Within r²SCAN+rVV10, rhombohedral Ba8 Pt3 S1 (No. 166) (remark: metallic, and in good metals electrons carry most of the heat) is found to have a B/G ratio of 2.60, a speed of sound (longitudinal) of 2.18 km/s, a transverse wave speed cT of 1.10 km/s, a mean sound speed of 1.23 km/s, a Debye temperature of 103 K and a theoretical minimum κL of 0.19 W/(m K). tetragonal Ir5 Mg1 W4 (No. 123) was studied in r2SCAN (remark: metallic, and in good metals electrons carry most of the heat), where its B/G ratio equals 1.70, its speed of sound (longitudinal) equals 5.16 km/s, its transverse wave speed cT equals 2.97 km/s, its mean sound speed equals 3.29 km/s, its Debye temperature equals 398 K and its theoretical minimum κL equals 1.0 W/(m K).